Computed values

- RbScSe<sub>2</sub> (space group R-3m): DFT-PBE crystallographic density D<sub>x</sub> 4.27 g/cm3, decomposition energy (negative if stable) -81 meV/atom, crystal binding energy relative to isolated atoms 4.13 eV atom⁻¹
- AlTeI<sub>7</sub> (space group Pc): r2SCAN+D4 crystallographic density D<sub>x</sub> 4.14 g/cm3, decomposition energy (negative if stable) -10 meV/atom
- CeCuGe (space group P6<sub>3</sub>/mmc): DFT (r2SCAN) crystallographic density D<sub>x</sub> 7.22 g/cm3, decomposition energy (negative if stable) -65 meV/atom, crystal binding energy relative to isolated atoms 4.61 eV atom⁻¹, electronic density of states at the Fermi level N(E<sub>F</sub>) 0.29 per eV per atom
- EuCoGa<sub>5</sub> (space group P4/mmm): DFT (r2SCAN) crystallographic density D<sub>x</sub> 7.61 g/cm3, decomposition energy (negative if stable) 51 meV/atom, crystal binding energy relative to isolated atoms 3.38 eV atom⁻¹, electronic density of states at the Fermi level N(E<sub>F</sub>) 0.37 per eV per atom
- Na3TcO4 (space group Pmn21): DFT (r2SCAN) crystallographic density D<sub>x</sub> 3.36 g/cm3, crystal binding energy relative to isolated atoms 4.36 eV atom⁻¹
- CsKNiAs2 (space group Cmcm): DFT (r2SCAN) crystallographic density D<sub>x</sub> 4.18 g/cm3, decomposition energy (negative if stable) 43 meV/atom, crystal binding energy relative to isolated atoms 2.90 eV atom⁻¹
- Li<sub>3</sub>Rh<sub>2</sub>H<sub>9</sub> (space group P-3m1): DFT (r2SCAN) crystallographic density D<sub>x</sub> 3.43 g/cm3, decomposition energy (negative if stable) 2 meV/atom, crystal binding energy relative to isolated atoms 2.98 eV atom⁻¹
- Ba<sub>2</sub>C<sub>2</sub>S (space group P4/nmm): DFT (r2SCAN) crystallographic density D<sub>x</sub> 4.02 g/cm3, crystal binding energy relative to isolated atoms 5.46 eV atom⁻¹
- Y<sub>2</sub>VReN<sub>6</sub> (space group R3): DFT (r2SCAN) crystallographic density D<sub>x</sub> 7.08 g/cm3, decomposition energy (negative if stable) 53 meV/atom, crystal binding energy relative to isolated atoms 5.98 eV atom⁻¹
- CsCuO<sub>2</sub> (space group Cmcm): DFT (r2SCAN) crystallographic density D<sub>x</sub> 4.33 g/cm3, decomposition energy (negative if stable) -78 meV/atom, crystal binding energy relative to isolated atoms 3.71 eV atom⁻¹
- PaAl<sub>8</sub> (space group I4/mmm): DFT (r2SCAN) crystallographic density D<sub>x</sub> 4.66 g/cm3, decomposition energy (negative if stable) 94 meV/atom, crystal binding energy relative to isolated atoms 3.93 eV atom⁻¹, electronic density of states at the Fermi level N(E<sub>F</sub>) 0.68 per eV per atom
- MnIrP (space group P4/nmm): r2SCAN+rVV10 crystallographic density D<sub>x</sub> 10.76 g/cm3, decomposition energy (negative if stable) 178 meV/atom, crystal binding energy relative to isolated atoms 5.33 eV atom⁻¹, electronic density of states at the Fermi level N(E<sub>F</sub>) 0.57 per eV per atom
- TmScPt<sub>2</sub> (space group Fm-3m): DFT-PBE crystallographic density D<sub>x</sub> 13.00 g/cm3, decomposition energy (negative if stable) 44 meV/atom, electronic density of states at the Fermi level N(E<sub>F</sub>) 0.56 per eV per atom
- BaAuTeF (space group P4/nmm): r2SCAN+rVV10 crystallographic density D<sub>x</sub> 8.37 g/cm3, decomposition energy (negative if stable) 55 meV/atom, crystal binding energy relative to isolated atoms 4.45 eV atom⁻¹
- Ti3V2B4C3 (space group P-3m1): DFT-PBE crystallographic density D<sub>x</sub> 5.02 g/cm3, decomposition energy (negative if stable) 41 meV/atom, crystal binding energy relative to isolated atoms 7.07 eV atom⁻¹, electronic density of states at the Fermi level N(E<sub>F</sub>) 0.24 per eV per atom
- Ni<sub>4</sub>O<sub>5</sub> (space group C2/m): r2SCAN+U crystallographic density D<sub>x</sub> 5.92 g/cm3, electronic density of states at the Fermi level N(E<sub>F</sub>) 0.224 per eV per atom
- Ba<sub>2</sub>Sn<sub>3</sub>O<sub>7</sub>(OH)<sub>2</sub> (space group P-1): r2SCAN+rVV10 crystallographic density D<sub>x</sub> 6.18 g/cm3, decomposition energy (negative if stable) 107 meV/atom, crystal binding energy relative to isolated atoms 4.89 eV atom⁻¹
- KCuF<sub>4</sub> (space group P2<sub>1</sub>/m): DFT (r2SCAN) crystallographic density D<sub>x</sub> 3.47 g/cm3, decomposition energy (negative if stable) -18 meV/atom, crystal binding energy relative to isolated atoms 3.58 eV atom⁻¹
- K<sub>11</sub>Nd<sub>2</sub>As<sub>3</sub> (space group P-3m1): DFT (r2SCAN) crystallographic density D<sub>x</sub> 1.72 g/cm3, decomposition energy (negative if stable) 119 meV/atom, electronic density of states at the Fermi level N(E<sub>F</sub>) 0.64 per eV per atom
- ScCr4N5 (space group I4/m): r2SCAN+rVV10 crystallographic density D<sub>x</sub> 5.77 g/cm3, crystal binding energy relative to isolated atoms 5.51 eV atom⁻¹
- PbI2 (space group P1): DFT-PBE crystallographic density D<sub>x</sub> 5.16 g/cm3, crystal binding energy relative to isolated atoms 2.46 eV atom⁻¹ [measured: PbI2 (P-3m1): density 6.2 g/cm³ (300 K), cohesive energy 140.5 kcal/mol (298 K)]
- KSbO3 (space group Fd-3m): DFT (r2SCAN) crystallographic density D<sub>x</sub> 4.81 g/cm3, decomposition energy (negative if stable) 20 meV/atom, crystal binding energy relative to isolated atoms 4.15 eV atom⁻¹
- Sr<sub>8</sub>NiN (space group P-3m1): DFT (r2SCAN) crystallographic density D<sub>x</sub> 3.07 g/cm3, decomposition energy (negative if stable) 33 meV/atom, crystal binding energy relative to isolated atoms 2.56 eV atom⁻¹, electronic density of states at the Fermi level N(E<sub>F</sub>) 0.53 per eV per atom
- KNa<sub>2</sub>Ni<sub>3</sub>O<sub>6</sub> (space group C2/m): r2SCAN+U crystallographic density D<sub>x</sub> 4.66 g/cm3, decomposition energy (negative if stable) 44 meV/atom